First-principles data

crystal & case & method & remark & ²H C_Q [MHz] & asymmetry ηQ of the quadrupole coupling tensor \\
\hline
non-crystalline In-Ga oxide of metal composition In:Ga = 1:5 & H atom (neighbours Ga at 1.67 Å (which has 3 O), Ga at 1.76 Å (3 O); nearest O at 2.59 and 2.71 Å) at an O vacancy holding one H (charge +1; as H on metal; the missing O was bonded to 1 In and 2 Ga; nearest metals Ga at 1.6 Å, Ga at 2.0 Å, In at 2.5 Å, Ga at 3.3 Å and Ga at 3.6 Å) & HSE06 on r2SCAN geometries & such values missed their lab check, which had only other elements; a learned potential made the glass & 0.077 & 0.25 \\
amorphous In-Ga-Zn oxide (In:Ga:Zn = 3:1:1) & H atom (neighbours In at 1.91 Å (which has 4 O), In at 2.04 Å (5 O); nearest O at 2.72 and 2.77 Å) at an O vacancy holding one H (charge +1; as H on metal; the missing O was bonded to 4 In; nearest metals In at 2.1 Å, In at 2.2 Å, In at 2.6 Å, In at 2.6 Å and In at 3.7 Å) & LAK on r2SCAN geometries & such values missed their lab check, which had only other elements; a learned potential made the glass & 0.048 & 0.24 \\
amorphous InGaZnO_x (In/Ga/Zn molar ratio 3/1/2) & H atom (neighbours Zn at 1.75 Å (which has 3 O), Zn at 1.94 Å (4 O), Zn at 2.05 Å (4 O); nearest O at 2.58 and 2.76 Å) at an O vacancy holding one H (charge -1; as H on metal; the missing O was bonded to 1 In and 3 Zn; nearest metals Zn at 1.7 Å, Zn at 1.9 Å, In at 2.0 Å, Zn at 2.1 Å and Zn at 3.3 Å) & LAK on r2SCAN geometries & such values missed their lab check, which had only other elements; a learned potential made the glass; it may ionize in a larger cell; metals trap two of the electrons, and in HSE06 such forms are almost never as stable as charge +1 & 0.043 & 0.52 \\
amorphous InGaZnO_x (In/Ga/Zn molar ratio 1/4/1) & H atom (of a hydroxyl; nearest O at 0.970 and 2.46 Å; its O has Zn at 2.01 Å (which has 4 O), In at 2.27 Å (5 O), In at 2.62 Å (7 O)) at interstitial H (charge +1; as a hydroxyl; nearest metals Zn at 2.4 Å, In at 2.7 Å, In at 2.8 Å, Zn at 2.9 Å and Ga at 3.2 Å) & r²SCAN & such values missed their lab check, which had only other elements; a learned potential made the glass & 0.293 & 0.02 \\
amorphous In-Zn oxide (In:Zn = 1:2) & H atom (of a hydroxyl; nearest O at 0.984 and 1.75 Å; its O has Zn at 1.92 Å (which has 4 O), In at 2.14 Å (4 O)) at interstitial H (charge -1; as a hydroxyl; nearest metals Zn at 2.4 Å, Zn at 2.4 Å, In at 2.6 Å, In at 2.7 Å and Zn at 2.7 Å) & r²SCAN & such values missed their lab check, which had only other elements; a learned potential made the glass; it may ionize in a larger cell; metals trap two of the electrons, and in HSE06 such forms are almost never as stable as charge +1; includes a lasting rearrangement of the glass & 0.230 & 0.07 \\
amorphous Ga-Zn oxide (Ga:Zn = 5:1) & H atom (neighbours Ga at 1.54 Å (which has 3 O); nearest O at 2.28 and 2.49 Å) at an O vacancy with one H 2.0 Å away (charge -1; as H on metal; the missing O was bonded to 3 Ga; the metals nearest to the vacant site are Ga at 1.2 Å, Ga at 1.5 Å, Ga at 2.9 Å, Ga at 3.3 Å and Ga at 3.5 Å) & LAK on r2SCAN geometries & such values missed their lab check, which had only other elements; a learned potential made the glass; metals trap two of the electrons; includes a lasting rearrangement of the glass & 0.082 & 0.22 \\
Ga₂O₃ with an amorphous structure & H atom (of a hydroxyl; nearest O at 0.969 and 2.55 Å; its O has Ga at 1.87 Å (which has 4 O), Ga at 2.22 Å (5 O)) at interstitial H (charge +1; as a hydroxyl; nearest metals Ga at 2.4 Å, Ga at 2.7 Å, Ga at 3.1 Å, Ga at 3.3 Å and Ga at 3.3 Å) & LAK on r2SCAN geometries & such values missed their lab check, which had only other elements; a learned potential made the glass & 0.294 & 0.07 \\
non-crystalline In-Ga oxide of metal composition In:Ga = 3:1 & H atom (of a hydroxyl; nearest O at 1.022 and 1.49 Å; its O has In at 2.18 Å (which has 6 O), In at 2.20 Å (6 O), In at 2.24 Å (6 O)) at interstitial H (charge +1; as a hydroxyl; nearest metals In at 2.4 Å, In at 2.4 Å, In at 2.8 Å, In at 2.9 Å and In at 2.9 Å) & HSE06 on r2SCAN geometries & such values missed their lab check, which had only other elements; a learned potential made the glass & 0.144 & 0.16 \\
amorphous In-Ga oxide (In:Ga = 1:2) & H atom (of a hydroxyl; nearest O at 0.973 and 2.21 Å; its O has Ga at 1.95 Å (which has 5 O), Ga at 2.06 Å (5 O), In at 2.39 Å (6 O)) at interstitial H (charge +1; as a hydroxyl; nearest metals Ga at 2.3 Å, Ga at 2.4 Å, In at 2.8 Å, Ga at 3.0 Å and Ga at 3.0 Å) & LAK on r2SCAN geometries & such values missed their lab check, which had only other elements; a learned potential made the glass & 0.276 & 0.08 \\
amorphous InGaZnO_x (In/Ga/Zn molar ratio 10/1/1) & H atom (neighbours Ga at 1.63 Å (which has 3 O), Zn at 1.88 Å (4 O); nearest O at 2.70 and 2.73 Å) at an O vacancy holding one H (charge +1; as H on metal; the missing O was bonded to 2 Ga and 1 Zn; nearest metals Ga at 1.8 Å, Zn at 1.9 Å, Ga at 2.8 Å, Ga at 3.2 Å and In at 3.5 Å) & HSE06 on r2SCAN geometries & such values missed their lab check, which had only other elements; a learned potential made the glass & 0.068 & 0.19 \\
non-crystalline In-Ga oxide of metal composition In:Ga = 2:1 & H atom (neighbours In at 1.85 Å (which has 5 O), In at 1.94 Å (6 O); nearest O at 2.44 and 2.57 Å) at interstitial H (charge -1; as H on metal; nearest metals In at 1.9 Å, In at 1.9 Å, Ga at 2.6 Å, In at 3.2 Å and Ga at 3.3 Å) & r²SCAN & such values missed their lab check, which had only other elements; a learned potential made the glass; usually not the lowest form at this charge; includes a lasting rearrangement of the glass & 0.074 & 0.07 \\
non-crystalline In-Ga oxide of metal composition In:Ga = 1:1 & H atom (of a hydroxyl; nearest O at 0.972 and 2.14 Å; its O has In at 2.12 Å (which has 6 O), In at 2.12 Å (5 O), In at 2.64 Å (6 O); H at 1.87 Å) at two interstitial H from a split H2 (charge 0; as one H on metal and a hydroxyl; the metals nearest to either H are In at 1.8 Å, Ga at 2.3 Å, In at 2.7 Å, In at 2.7 Å and In at 2.8 Å) & HSE06 on r2SCAN geometries & such values missed their lab check, which had only other elements; a learned potential made the glass & 0.277 & 0.07 \\
amorphous InGaZnO_x (In/Ga/Zn molar ratio 4/1/1) & H atom (of a hydroxyl; nearest O at 1.018 and 1.60 Å; its O has In at 2.21 Å (which has 6 O), In at 2.25 Å (6 O), In at 2.30 Å (6 O)) at interstitial H (charge +1; as a hydroxyl; nearest metals In at 2.5 Å, In at 2.6 Å, In at 2.6 Å, In at 2.7 Å and Ga at 2.8 Å) & r²SCAN & such values missed their lab check, which had only other elements; a learned potential made the glass & 0.155 & 0.06 \\
amorphous InGaZnO_x (In/Ga/Zn molar ratio 2/1/3) & H atom (neighbours Zn at 1.68 Å (which has 3 O), Zn at 1.86 Å (4 O); nearest O at 2.66 and 2.69 Å) at interstitial H (charge -1; as H on metal; nearest metals Zn at 1.7 Å, Zn at 1.9 Å, Zn at 2.5 Å, Zn at 2.8 Å and Zn at 3.1 Å) & r²SCAN & such values missed their lab check, which had only other elements; a learned potential made the glass; usually not the lowest form at this charge; includes a lasting rearrangement of the glass & 0.058 & 0.09 \\
amorphous InGaZnO_x (In/Ga/Zn molar ratio 5/1/6) & H atom (neighbours Zn at 1.64 Å (which has 3 O), In at 2.02 Å (4 O); nearest O at 2.71 and 2.77 Å) at interstitial H (charge -1; as H on metal; nearest metals Zn at 1.6 Å, In at 2.0 Å, In at 3.3 Å, In at 3.3 Å and Zn at 3.4 Å) & LAK on r2SCAN geometries & such values missed their lab check, which had only other elements; a learned potential made the glass; usually not the lowest form at this charge & 0.046 & 0.61 \\
amorphous InGaZnO_x (In/Ga/Zn molar ratio 2/3/1) & H atom (neighbours Ga at 1.55 Å (which has 3 O), In at 2.03 Å (5 O); nearest O at 2.52 and 2.58 Å; H at 2.03 Å) at an O vacancy holding two H (charge 0; as two H on metals; the missing O was bonded to 1 In, 2 Ga and 1 Zn; nearest metals Ga at 2.0 Å, Ga at 2.2 Å, In at 2.3 Å, Zn at 2.8 Å and Ga at 3.4 Å) & HSE06 on r2SCAN geometries & such values missed their lab check, which had only other elements; a learned potential made the glass & 0.090 & 0.19 \\
non-crystalline In-Zn oxide of metal composition In:Zn = 1:5 & H atom (of a hydroxyl; nearest O at 0.988 and 2.84 Å; its O has Zn at 2.01 Å (which has 4 O), Zn at 2.09 Å (4 O), In at 2.24 Å (5 O); H at 1.50 Å) at two interstitial H from a split H2 (charge 0; as one H on metal and a hydroxyl; the metals nearest to either H are Zn at 1.6 Å, Zn at 2.4 Å, Zn at 2.5 Å, In at 2.6 Å and In at 2.7 Å) & r²SCAN & such values missed their lab check, which had only other elements; a learned potential made the glass; includes a lasting rearrangement of the glass & 0.229 & 0.01 \\
amorphous In-Zn oxide (In:Zn = 2:1) & H atom (of a hydroxyl; nearest O at 0.995 and 1.73 Å; its O has Zn at 2.06 Å (which has 4 O), In at 2.19 Å (6 O)) at interstitial H (charge -1; as a hydroxyl; nearest metals Zn at 2.4 Å, In at 2.8 Å, In at 2.9 Å, In at 3.0 Å and In at 3.1 Å) & HSE06 on r2SCAN geometries & such values missed their lab check, which had only other elements; a learned potential made the glass; metals trap two of the electrons, and in HSE06 such forms are almost never as stable as charge +1 & 0.208 & 0.03 \\
non-crystalline Ga-Zn oxide of metal composition Ga:Zn = 1:1 & H atom (neighbours Zn at 1.57 Å (which has 3 O), Ga at 1.84 Å (4 O); nearest O at 2.32 and 2.50 Å) at an O vacancy holding one H (charge -1; as H on metal; the missing O was bonded to 1 Ga and 3 Zn; nearest metals Zn at 1.7 Å, Ga at 1.7 Å, Zn at 1.8 Å, Zn at 2.1 Å and Zn at 3.7 Å) & LAK on r2SCAN geometries & such values missed their lab check, which had only other elements; a learned potential made the glass; it may ionize in a larger cell; metals trap two of the electrons & 0.069 & 0.29 \\
non-crystalline Ga-Zn oxide of metal composition Ga:Zn = 2:1 & H atom (neighbours Ga at 1.63 Å (which has 3 O), Zn at 1.76 Å (4 O); nearest O at 2.52 and 2.69 Å) at interstitial H (charge -1; as H on metal; nearest metals Ga at 1.6 Å, Zn at 1.8 Å, Ga at 3.0 Å, Ga at 3.1 Å and Ga at 3.2 Å) & LAK on r2SCAN geometries & such values missed their lab check, which had only other elements; a learned potential made the glass; usually not the lowest form at this charge; includes a lasting rearrangement of the glass & 0.091 & 0.05 \\
non-crystalline In-Zn oxide of metal composition In:Zn = 5:1 & H atom (neighbours In at 1.78 Å (which has 4 O), In at 2.20 Å (4 O); nearest O at 2.59 and 2.85 Å) at an O vacancy holding one H (charge +1; as H on metal; the missing O was bonded to 3 In; nearest metals In at 2.1 Å, In at 2.3 Å, In at 2.4 Å, Zn at 3.1 Å and In at 3.8 Å) & r²SCAN & such values missed their lab check, which had only other elements; a learned potential made the glass & 0.058 & 0.19 \\
amorphous In-Ga-Zn oxide (In:Ga:Zn = 1:3:6) & H atom (neighbours In at 1.82 Å (which has 5 O), Zn at 1.90 Å (4 O); nearest O at 2.47 and 2.59 Å) at interstitial H (charge -1; as H on metal; nearest metals In at 1.8 Å, Zn at 1.9 Å, Zn at 2.5 Å, Zn at 3.0 Å and Zn at 3.0 Å) & HSE06 on r2SCAN geometries & such values missed their lab check, which had only other elements; a learned potential made the glass; usually not the lowest form at this charge & 0.053 & 0.14 \\
non-crystalline Ga-Zn oxide of metal composition Ga:Zn = 1:2 & H atom (neighbours Zn at 1.56 Å (which has 3 O); nearest O at 2.56 and 2.58 Å) at an O vacancy holding one H (charge -1; as H on metal; the missing O was bonded to 1 Ga and 2 Zn; nearest metals Zn at 1.5 Å, Ga at 1.6 Å, Zn at 1.9 Å, Ga at 3.2 Å and Zn at 3.2 Å) & HSE06 on r2SCAN geometries & such values missed their lab check, which had only other elements; a learned potential made the glass; metals trap two of the electrons, and in HSE06 such forms are almost never as stable as charge +1 & 0.069 & 0.10 \\
amorphous InGaZnO_x (In/Ga/Zn molar ratio 2/1/1) & H atom (neighbours In at 1.79 Å (which has 5 O), In at 1.86 Å (4 O); nearest O at 2.42 and 2.47 Å) at an O vacancy holding two H (charge 0; as two H on metals; the missing O was bonded to 1 In, 2 Ga and 1 Zn; nearest metals Ga at 1.7 Å, Zn at 1.8 Å, In at 2.2 Å, Ga at 3.1 Å and In at 3.7 Å) & r²SCAN & such values missed their lab check, which had only other elements; a learned potential made the glass & 0.076 & 0.33 \\